Simulation summary

Formula	Case	Theory	Remark	Quadrupole coupling constant C_Q of ¹¹⁵In [MHz]
amorphous InGaZnO4 (cooled at 3 K/ps)	In atom (bonded to 6 O; to 5 O without the defect; 2.66 Å from the defect) at interstitial H (charge +1; as a hydroxyl; nearest metals Zn at 2.3 Å, In at 2.7 Å, In at 2.7 Å, In at 2.8 Å and Zn at 3.0 Å)	LAK on r2SCAN geometries	such values missed their lab check, which had only other elements; a learned potential made the glass	172